- Cd3HgS2Se2 (space group R3m, #160), Li-for-Hg substitution (Li_Hg), site fraction 1/4: rev-vdW-DF2 (remark: doubtful: it includes the strain energy of another functional's geometry) energy of substitution -1.23 eV
- BaSrCa2Pt (space group P2/m, #10), La-for-Ca substitution (La_Ca), site fraction 1/12: vdW-DF-C09 (remark: doubtful: it includes the strain energy of another functional's geometry) energy of substitution 0.00 eV
- K2Pb2AsSb (space group P3m1, #156), Bi-for-Sb substitution (Bi_Sb), site fraction 1/4: r2SCAN energy of substitution 0.26 eV
- Cu2SiS3 (space group Fdd2, #43), O-for-S substitution (O_S) (site 3 of 3), site fraction 1/12: r2SCAN energy of substitution -2.07 eV
- Sc2WBiO8 (space group Cmmm, #65), N-for-O substitution (N_O) (next to 2 Sc and 1 W), site fraction 1/16: HSE06 energy of substitution 4.90 eV
- Pd2InS3 (space group P-3m1), Sn substituting for In, 1 in 6: r2SCAN energy of substitution 0.49 eV
- AgHg2BSe4 (space group I-4), Mg substituting for Ag, 1 in 4: r2SCAN (remark: doubtful) energy of substitution -1.80 eV
- Y2Sc3AlN6 (space group C2, #5), Mg-for-Sc substitution (Mg_Sc) (site 2 of 3), site fraction 1/12: LDA (remark: doubtful: it includes the strain energy of another functional's geometry) energy of substitution 3.24 eV
- MgCd2Se3 (space group P1), Cl substituting for Se (site 1 of 6), 1 in 12: PBEsol energy of substitution 0.48 eV
- Sc3MnS6 (space group R3), Pb substituting for Sc (site 1 of 3), 1 in 9: PBEsol energy of substitution 4.03 eV
- PtTe2 (space group C2/m, #12), Nb-for-Pt substitution (Nb_Pt), site fraction 1/12: HSE06+D3(BJ) (remark: doubtful: it includes the strain energy of another functional's geometry) energy of substitution 0.70 eV
- W2SeTe3 (space group P-3m1, #164), As-for-Se substitution (As_Se), site fraction 1/8: r2SCAN+rVV10 (remark: doubtful) energy of substitution 1.39 eV
- Yb7Au3 (space group P6_3mc, #186), Y-for-Yb substitution (Y_Yb) (site 1 of 3), site fraction 1/28: BEEF-vdW (remark: doubtful: it includes the strain energy of another functional's geometry) energy of substitution 0.41 eV
- Sc7BCl12 (space group R-3), Ti substituting for Sc (next to 6 Cl), 1 in 14: HSE06 (remark: doubtful: it includes the strain energy of another functional's geometry) energy of substitution -0.25 eV
- Mg2HfGa5 (space group C2/m, #12), Sn-for-Ga substitution (Sn_Ga) (next to 8 Ga and 4 Hf), site fraction 1/20: r2SCAN (remark: doubtful) energy of substitution 0.80 eV
- A15 Mo3Al, Re-for-Mo substitution (Re_Mo), site fraction 1/24: MS0 (remark: doubtful: it includes the strain energy of another functional's geometry) energy of substitution 0.06 eV
- Hf2Nb2TiC5 (space group R3m, #160), W-for-Ti substitution (W_Ti), site fraction 1/4: r2SCAN energy of substitution 1.79 eV
- PtNi2Al3 (space group P4/mmm, #123), Ga-for-Al substitution (Ga_Al) (14-fold site), site fraction 1/12: PBEsol energy of substitution 0.52 eV
- B-Nb2O5 (space group C2/c), Y substituting for Nb, 1 in 8: LDA (remark: doubtful: it includes the strain energy of another functional's geometry) energy of substitution 3.35 eV
- Mg2Cd4Se5Te (space group P1, #1), I-for-Se substitution (I_Se) (site 5 of 5), site fraction 1/20: LDA (remark: doubtful: it includes the strain energy of another functional's geometry) energy of substitution 0.74 eV
- Fe3O4 (space group I4_1/amd, #141), Re-for-Fe substitution (Re_Fe) (6-fold site), site fraction 1/12: r2SCAN (remark: doubtful) energy of substitution 0.74 eV
- Zr2TiSn (space group P4/mmm, #123), Ta-for-Zr substitution (Ta_Zr), site fraction 1/16: PBEsol energy of substitution 0.53 eV
- IrCo2Ni (space group P4/mmm, #123), Rh-for-Co substitution (Rh_Co), site fraction 1/16: PBEsol energy of substitution 0.12 eV
- AgCu4Bi (space group F-43m, #216), Pt-for-Ag substitution (Pt_Ag), site fraction 1/4: LDA (remark: doubtful) energy of substitution -0.23 eV